Calculated properties

* MnIr3 in P-6m2, (11-20) surface, 6.7 Å film: MACE-MPA-0 (machine-learned potential) E_surf 2.64 J m-2
* MgVO₃ in Cmcm, #63, Mn atom occupying a vanadium lattice site (Mn_V), 1 out of 8: DFT (PBEsol) substitutional energy 3.14 eV
* SrCrMn₂F₈ in Cmmm, #65, (100)-oriented surface, slab thickness = 10.5 Å: r²SCAN+rVV10 (remark: not the ground state) IP 3.98 eV
* Mg₂C in Fm-3m, #225, (111)-oriented surface, slab thickness = 18.8 Å: DFT (r2SCAN) E_surf 0.97 J m-2
* In₂Al₃P₂Sb₃ in Cm, #8, neutral In vacancy defect (VIn) (next to 4 P), pure-element reservoirs, 30-atom supercell: r²SCAN+rVV10 (remark: doubtful: it includes the strain energy of another functional's geometry) defect formation energy 4.13 eV
* Ti₂TaSiGe₅ in C2, #5: WC (remark: doubtful: it includes the strain energy of another functional's geometry) E_mix (ref. Ti₂TaGe₆ and Ti₂TaSi₆, both C222) 7.051 meV per atom
* In2AlSb3 in Pmmn, (100) surface, 12.5 Å film: DFT (PBEsol) E_surf 0.48 J m-2
* FeSi in Pm-3m, #221: hybrid DFT (HSE06) DOS within ~0.2 eV of EF 0.071 states/eV per atom
* In₂GaP₂Sb in Imm2, #44, Ge atom occupying a Ga lattice site (GeGa), 1 out of 5: hybrid DFT (HSE06) substitutional energy 1.73 eV
* FrCuAs in C2/m, (110) surface, 11.9 Å film: hybrid DFT (HSE06) computed lowest direct band-gap energy E_dir 0.441 eV
* W3Ag in Immm: PET-OMat-S (machine-learned potential) bulk modulus B0 231 GPa
* ScSb₅Se₃Te₆ in Cm, #8, sheet, 2-layer: HSE06+D3 (remark: doubtful) electron affinity (EA) 4.51 eV